Formula  Space group  Theory  Calculated band gap [eV]
Na₂BaPtH₈  No. 164  HSE06 hybrid DFT  2.14
AmTiSiO5  Cc  HSE06 hybrid DFT  1.07
Sr2FeCrAsO3  P4/nmm  HSE06 hybrid DFT  1.19
PbMnCl₆  No. 15  HSE06 hybrid DFT  1.94
AgAuF₇  No. 62  HSE06 hybrid DFT  2.70
LiSc(BH₄)₄  No. 37  HSE06 hybrid DFT  6.16
TiTa₂Ir₉  No. 123  r2SCAN meta-GGA  0.00
Mg3Rh  Pmmn  r2SCAN meta-GGA  0.00
AlPS₄  No. 82  HSE06 hybrid DFT  3.50
delafossite CuAlO₂  No. 166  HSE06 hybrid DFT  3.49
Sr₈Sb₅At  No. 82  r²SCAN+rVV10  1.51
LiAmTi₂O₆  No. 26  HSE06 hybrid DFT  3.21
Cs₄ZnH₆  No. 8  HSE06 hybrid DFT  3.83
YScCr2O8  F222  r²SCAN+U  0.29
Pu3Br7Cl  P3m1  HSE06 hybrid DFT  0.14
FeBO3  P63/mmc  r²SCAN+U  1.83